crystal & method & remark & result \\
\hline
hexagonal TaSi$_{2}$ (0001) on top of hexagonal Cd (0001) & r2SCAN+rVV10 & - & work of separation (WoS) 1.45 J/m^2; shortest nearest-neighbour distance across the interface 2.77 Å; contact potential difference Φ(TaSi$_{2}$) − Φ(Cd) 0.42 eV \\
tetragonal Ni$_{3}$P (100) on top of trigonal PtSe$_{2}$ (0001) & r2SCAN+rVV10 & - & work of separation (WoS) 1.30 J/m^2; shortest nearest-neighbour distance across the interface 2.20 Å; contact potential difference Φ(Ni$_{3}$P) − Φ(PtSe$_{2}$) -0.18 eV \\
orthorhombic Co$_{2}$Si (001) on top of hexagonal Hf$_{2}$S (0001) & r2SCAN+rVV10 & - & work of separation (WoS) 4.55 J/m^2; shortest nearest-neighbour distance across the interface 2.36 Å; contact potential difference Φ(Co$_{2}$Si) − Φ(Hf$_{2}$S) 0.29 eV \\
hexagonal BN (0001) on top of monoclinic CaGa$_{4}$O$_{7}$ (20-1) & r2SCAN+rVV10 & - & work of separation (WoS) 0.29 J/m^2; shortest nearest-neighbour distance across the interface 2.38 Å; interfacial dipole shift -0.99 eV \\
hexagonal Ti$_{2}$AlC (0001) on top of cubic GaP (110) & r2SCAN+rVV10 & this method failed a lab check: work of separation & work of separation (WoS) 3.44 J/m^2 \\
Sc(0001) on BaF2(111) (fluorite structure) & r2SCAN+rVV10 & this method failed a lab check: a work of adhesion's change between two substrates & interfacial cleavage energy 0.88 J/m^2; adhesion energy W$_{ad}$ (capped at twice the metal's surface energy) 0.88 J/m^2; wetting angle 114 deg \\
cubic Ca$_{3}$BiN (100) on top of monoclinic Y$_{2}$Si$_{2}$O$_{7}$ (010) & r2SCAN+rVV10 & - & work of separation (WoS) 1.44 J/m^2; shortest nearest-neighbour distance across the interface 2.08 Å; interfacial dipole shift 0.17 eV \\
P42/mnm IrO2(101) on R3m GeTe(11-20) & r2SCAN+rVV10 & this method failed a lab check: work of separation & work of separation (WoS) 1.77 J/m^2 \\